DFT results

| Formula | Space group | System | Theory | Remark | Result |
|---|---|---|---|---|---|
| amorphous SiO2 slab with an areal density of 4.1 OH per nm² | - | etch step (*O)3SiF + HF(g) → (*O)2SiF2 + *OH (HF breaking the Si-O back bond), at a site where one Si atom starts bonded to F at 1.59, O at 1.60, O at 1.63, O at 1.63 Å, 1.45 nm² cell | transition-state theory on HSE06-D3(BJ)//r2SCAN+rVV10 | r2SCAN+rVV10 missed its lab check on barriers; one patch of a glass that a learned potential made; one site of one small amorphous model; the reference surface relaxed to a lower form; the surface is metastable, as it has a lower form | log10 of the rate of crossing the barrier in s⁻¹ (from the gas at 1 Torr, per free site, 25 °C) -9.1; log10 of the rate of crossing the barrier in s⁻¹ (from the gas at 1 Torr, per free site, 250 °C) -4.1; log10 of the rate of crossing the barrier in s⁻¹ (from the gas at 1 Torr, per free site, 600 °C) -1.3; log10 of the rate constant of crossing the barrier in s⁻¹ (from the adsorbed state, 25 °C) -8.2; log10 of the rate constant of crossing the barrier in s⁻¹ (from the adsorbed state, 250 °C) 0.5; log10 of the rate constant of crossing the barrier in s⁻¹ (from the adsorbed state, 600 °C) 5.2 |
| the reaction 4 Al(CH3)3(g) + RhCl3(g) → RhAl(s) + 3 Al(CH3)2Cl(g) + 6 CH3(g) | - | - | rev-vdW-DF2 | this method missed its lab check, putting depositions too far uphill | electronic reaction energy 2.36 eV; reaction free energy with each gas at 1 bar (200 °C) -0.50 eV; reaction free energy with each gas at 1 bar (300 °C) -1.00 eV; reaction free energy with each gas at 1 bar (400 °C) -1.49 eV |
| Hf on Zr's site in free-standing monolayer 1T-ZrS2 | - | - | HSE06 | a lower bound, as the guest's own compounds aren't counted; not checked against measurements | formation energy when neutral (Zr-rich, with Hf from hcp Hf) -0.02 eV; formation energy when neutral (S-rich, with Hf from hcp Hf) -5.31 eV |
| OH⁻ + VO fragmentation channel in DEA to gaseous VO(OH) | - | - | ωB97M-V//ωB97X-D3(BJ) | not checked against measurements | thermochemical threshold energy at 0 K 2.86 eV |
| hexagonal La2O3 | - | Zr-on-La substitution (ZrLa), charge +1, atom: O with 1 Zr at 2.24 Å, 4 La at 2.60 to 2.79 Å and 2 O at 2.76 to 2.81 Å, 2.2 Å from the defect | HSE06 ΔSCF on r2SCAN geometries | such values missed their lab check | core-level O 1s binding-energy shift (relative to the same site in the perfect crystal) 0.31 eV; core-level O 1s binding-energy shift (relative to the mean over O's sites in the perfect crystal) 0.05 eV |
| wurtzite AlN with Mg on 8.33% of the cation sites and Si on 8.33% of the cation sites | - | (0001) film at -3% biaxial strain, one quasi-random Al40Mg4Si4N48 cell, single domain | r2SCAN | not checked against measurements | piezoelectric constant e33 0.94 C/m²; piezoelectric constant e31 -0.75 C/m²; piezoelectric constant e15 -0.53 C/m²; piezoelectric constant e31,f of a clamped film -0.98 C/m² |
| TiCl3⁻ + SiCl3 channel of dissociative attachment to Ti(SiCl3)Cl3 in the gas phase | - | - | r2SCAN-D4//ωB97X-D3(BJ) | not checked against measurements | thermochemical threshold energy at 0 K -0.05 eV |
| w-AlN | - | Fe at an interstitial site (Fe_i), neutral, 2 unpaired electrons, 1e20 defects/cm³, averaged over directions | r2SCAN + T-matrix and Boltzmann transport | this method missed its lab check; leaves out scattering by the defect's spin or reorientation | lattice thermal conductivity at 300 K (free paths limited by boundaries to 20 nm) 27.2 W/(m K); lattice thermal conductivity at 300 K (free paths limited by boundaries to 100 nm) 53.9 W/(m K); lattice thermal conductivity at 300 K (free paths limited by boundaries to 1000 nm) 86.8 W/(m K) |
| face-centered cubic Ir(100) with randomly deposited, annealed O at an areal density of 7.6 atoms/nm² | - | mean of 2 samples, 118 Å² surface cell | PBEsol + SOC + Boltzmann transport | the same calculation in r2SCAN missed its lab check | diffuseness 1 - p of electron scattering (share of drift momentum lost, 0 if specular) 0.710; added resistivity times thickness per surface of a thick film 5.46 μΩ cm nm |
| amorphous InGaZnO_x (In/Ga/Zn molar ratio 2/2/1) | - | O atom (bonded to 2 In and 1 Ga at 1.81 to 2.13 Å), defect-free, quenched sample 4 | r2SCAN | such values missed their lab check; a learned potential made the glass | quadrupole coupling C_Q of ¹⁷O 4.95 MHz; field-gradient asymmetry η 0.21 |
| atomic F adsorbed on Mo(110) precovered with 11.6 C per nm² | - | 1.12 nm² cell | rev-vdW-DF2 | this method missed its lab check on clean surfaces; the surface itself rearranges; the layer rearranges into a lower form than its reference; the search may have missed a lower arrangement of the layer; may include a further rebuilding of the surface | adsorption energy (negative if bound) -5.56 eV; change in adsorption energy from the clean surface (positive if weaker) -0.38 eV |
| amorphous Si3N4 with 4.3 NH2 and 4.3 NH per nm² | - | reaction Mo(CO)6 → Mo(CO)5* + CO at a full inhibitor layer of acetic acid (bound by AcOH + NH2* → C2H3O2* + NH3; 4.3 per nm²), less one molecule per cell,, 1.16 nm² cell, gas at 10 Pa | transition-state theory on optB88-vdW//r2SCAN+rVV10 | not checked against measurements; its edge-sharing tetrahedra may be unusually reactive; one patch of a glass that a learned potential made; the slab has a lower form; with estimated vibrations | log10 of the net rate per site in s⁻¹, ignoring competing reactions (150 °C) -6.1; log10 of the net rate per site in s⁻¹, ignoring competing reactions (250 °C) -5.0; log10 of the net rate per site in s⁻¹, ignoring competing reactions (350 °C) -4.3 |
| gaseous SiO(OH)⁺ | - | singlet, cation of: hydroxooxosilicon | ωB97X-D3(BJ) | - | shortest Si-O distance (center to ligand) 1.488 Å; longest Si-O distance (center to ligand) 1.533 Å; O-Si-O angle 176 degrees |
| gas-phase dissociation Si(iBu)F2 → SiF2 + iBu | - | - | PBE0-D3(BJ)//ωB97X-D3(BJ) | not checked against measurements | bond dissociation energy at 0 K 1.79 eV |
| bare α-Al2O3(0001) | - | ordered monolayer of the sulfonic acid C8H18O3S (R-SO3H → RSO3* + H*, R = octyl, H* on a surface anion), 2.56 molecules per nm², 1 per cell | optB88-vdW on rev-vdW-DF2 geometries | not checked against measurements | reaction energy per molecule (from the uncoated surface and the gas, negative if favourable) -3.82 eV |
| the aqueous cleavage of the Zr-O bond of Zr(OH)3-OZr(OH)3 (a cluster model of ZrO2) by H2SO4 | - | 3 further explicit waters, etchant at 1 mol/L, its parts already together, a path on which the metal first binds the new group | r2SCAN-D4/SMD//B3LYP-D4 | this method missed its lab check; the change with temperature is unreliable; the metal has fewer neighbors than in many solids, so may react far more easily than its film; the metal may hold too few waters; ωB97M-V's barriers on metals are below measured ones; forms with a further bridge, which can be much lower, were left out | log10 of the Eyring rate per bond in s⁻¹ (80 °C, 1 mol/L of preassociated etchant) 6.2; log10 of the Eyring rate per bond in s⁻¹ (160 °C, 1 mol/L of preassociated etchant) 7.5 |
| additional molybdenum atom in the amorphous TiO2 matrix | - | charge +3, mean over cells | r2SCAN | not checked against measurements; a learned potential made the glass; a lower path may be missing; charge or spin leaves the guest in some cells; an electronic state is unsure | barrier to migrate 10 Å from its lowest site 3.27 eV |
| NH4⁺-assisted cleavage by F⁻ of the Si–O bond in a Si(OH)F2-OSiH3 cluster representing SiO2 in water | - | 3 further explicit waters, etchant at 1 mol/L, its parts already together, associative path | ωB97M-V/SMD//B3LYP-D4 | this method missed its lab check | electronic energy of the reactant complex relative to the separated reactants -49.8 kJ/mol; electronic energy of the first transition state relative to the separated reactants (Si-F forms) -53.8 kJ/mol; electronic energy of the first intermediate relative to the separated reactants (adduct) -86.7 kJ/mol; electronic energy of the second transition state relative to the separated reactants (Si-O forms) -51.6 kJ/mol; electronic energy of the second intermediate relative to the separated reactants (adduct) -73.3 kJ/mol; electronic energy of the third transition state relative to the separated reactants (3 H transfers) -23.8 kJ/mol |
| reaction Ti(C2H5)CpCl2* → Ti(C2H4)CpCl2* + H* on Al-terminated γ-TiAl(110) | - | - | rev-vdW-DF2 | this method puts whole depositions too far uphill | reaction energy (each species adsorbed separately) 0.17 eV |
| clean Y2O3(111) surface of the bixbyite phase | - | reaction YCl3(NH3)* + 3 H* (on O) → Y vacancy holding 3 H + YCl3(NH3)(g) at a top Y atom (originally bonded to 5 O), 1.94 nm² cell | HSE06-D3(BJ)//r2SCAN+rVV10 | not checked against measurements; a state may be metastable | desorption energy of the etch product 5.75 eV |
| monoclinic HfO2 | P21/c | Nb on Hf's site next to a vacancy of O, on the O site with 3 Hf neighbours at a mean 2.08 Å, net spin 0 μB at charge +3 and 1 μB at charge +2 | DD-r2SCAN | the pair isn't bound at some charges; such values missed their lab check | relaxation energy (charge +3, from the geometry of charge +2) 1.13 eV; Huang Rhys factor (charge +3, from the geometry of charge +2) 27; effective phonon energy (charge +3, along the +3/+2 configuration coordinate) 35 meV; relaxation energy (charge +2, from the geometry of charge +3) 1.16 eV; Huang Rhys factor (charge +2, from the geometry of charge +3) 26; effective phonon energy (charge +2, along the +3/+2 configuration coordinate) 38 meV |
| clean Si(001)-2×1 | - | band of the skeletal bend at C bonded to four Si (mixed with the motion of the slab's own bonds; one mode per cell) at the reacting site after the step Si2H6(g) → Si2H5* + H* (at the two atoms of one dimer (bare Si and bare C)), 2.4 nm² cell | PBEsol | not checked against measurements; the product may have lower forms | infrared intensity (per cell, field normal to the surface) 0.0 km/mol |
| bare Cu(111) | - | reaction [C4H9S]* + MoCl5 → Cl* + [C4H9S]MoCl4 at a full inhibitor layer of butanethiol (bound by BuSH → C4H9S* + ½ H2; 6.1 per nm²), 1.48 nm² cell, gas at 10 Pa | transition-state theory on rev-vdW-DF2//r2SCAN+rVV10 | not checked against measurements; a higher saddle may lie on the way; an inhibitor lifts off the surface, over an unknown barrier; from a constrained structure, not a true saddle; includes a rearrangement of the surface; the top may be a constrained point on the way into the layer; with estimated vibrations | log10 of the reaction probability per collision (400 °C) -17.1 |
| gas-phase dissociative ionization e⁻ + Rh(Me-amd)(CO) → Rh(CO) + Me-amd⁺ (rearranged) + 2 e⁻ | - | Me-amd: N,N'-dimethylacetamidinato | r2SCAN-D4//ωB97X-D3(BJ) | not checked against measurements | thermochemical threshold energy at 0 K 11.51 eV |